Calculated properties

TiNbAs (Pmmn) by r2SCAN meta-GGA => volume-specific absorption cross-section σ$_{abs}$/V of a small sphere in H₂O (400–700 nm) 12 μm²/μm³, volume-specific absorption cross-section σ$_{abs}$/V of a small sphere in H₂O (700–1350 nm) 4.7 μm²/μm³
Zn$_7$Ga (Fm$\bar{3}$m) by r2SCAN meta-GGA => mean Bader effective charge Q$_B$ of Zn 0.02 e, mean Bader effective charge Q$_B$ of Ga -0.11 e